{"compound": "LaZnGa3", "space_group": "I-4m2", "method": "DFT-r2SCAN", "bulk resistivity at room temperature [μΩ-cm]": 31.1}
{"compound": "IrBa3N3", "space_group": "P6_3/m, No. 176", "method": "r²SCAN+rVV10", "mean atomic volume [Å^3/atom]": 22.4}